DFT results

* RhAg3Cu4 in No. 25: PET-OMat-S (machine-learned potential) formation energy from the elements 0.1 eV atom⁻¹
* Y8ON in No. 5, biaxially strained by +1.5% in the (010) plane: DFT-PBEsol density of states within about 0.2 eV of the Fermi energy 1.255 states/eV per atom, strain energy per atom 2.286 meV/atom, avg. in-plane stress (+ = tension) 0.839 GPa
* Ta2W3Mo2 in R-3m, +2% biaxial strain in the (0001) plane, other dimensions held: DFT-PBEsol density of states within about 0.2 eV of the Fermi energy 0.422 states/eV per atom, strain energy per atom 24.06 meV/atom, avg. in-plane stress (+ = tension) 11.48 GPa
* InAl5SbAs5 in No. 25: hybrid DFT (HSE06) electron effective mass 0.29 m0
* Sc3Sb2Te in No. 194, uniaxial strain ∥ [1-100]: -1%: DFT (r2SCAN) volume per atom 26 Å³/atom
* BaPbO2 in No. 123: MACE-MPA-0 (machine-learned potential) formation energy from the elements -1.8 eV atom⁻¹
* ordered CrSb0.25P1.75 in No. 1: PBEsol+DMFT largest lasting magnetic moment of any d shell in the paramagnetic regime 0.249 Bohr magnetons, largest instantaneous d-shell magnetic moment 1.902 Bohr magnetons, effective mass enhancement 1.219
* strontium dioxide in No. 139, uniaxial strain ∥ [100]: -1%: hybrid DFT (HSE06) computed smallest valence-to-conduction band gap at the same k-point 4.596 eV, strain energy per atom 0.607 meV/atom, uniaxial stress σ (positive in tension) -1.446 GPa
* Cd4ZnSTeSe3 in C2, +1.6% uniaxial strain along [010]: M11 computed energy band gap 6.5 eV
* ordered Cd0.4Hg0.2Zn0.4Se in No. 160: DFT-PBEsol (remark: doubtful: the gap is so narrow that the bands may be crossed or inverted) computed smallest valence-to-conduction band gap at the same k-point 0.106 eV
* CuWS4 in P2/c: DFT (r2SCAN) density of states within about 0.4 eV of the Fermi energy 0.476 states/eV per atom
* Cr3Fe5 in No. 65, biaxially strained by +1% in the (001) plane: DFT (r2SCAN) (remark: doubtful) net magnetization 0.8 Bohr magnetons per atom
* Ir3Co in No. 139: DFT-PBEsol (remark: doubtful) magnetocrystalline anisotropy K per atom (K > 0 for an easy axis) -0.453 meV/atom, magnetocrystalline anisotropy energy density (positive for an easy axis) -5.497 MJ/m³
* Pb2LaBiO6 in No. 12, in the Ba2LaBiO6 lattice: DFT-PBEsol bulk modulus 71 GPa
* C48H26N20 in No. 2, under 4.5 GPa pressure: rVV10 first-shell N bond distance (max.) 1.379 Å, relative volume change -15.27 %
* ordered In0.125Ga0.375Al0.5N in No. 156, under 6 GPa pressure: DFT (r2SCAN) hole effective mass m_h* harmonically averaged over directions 0.830 m0